Computed values

According to ωB97M-V without VV10//ωB97X-D3(BJ), gaseous MgH(NH2) (name: amidohydridomagnesium) has a dipole moment of 0.64 D.
According to r2SCAN + T-matrix and Boltzmann transport, hydrogen substituting for carbon in 4H-carborundum (4H phase, k site of the C sublattice, net charge +1, off-center relaxation of H, N_def = 1 x 10^20 cm^-3, no phonon scattering by free electrons or holes, mean over directions) (remark: this method missed its lab check on dopants that give free carriers; the defect's scattering is probably a little low) has a lattice thermal conductivity at 300 K (with only the defect's force-constant change) of 117 W/(m K).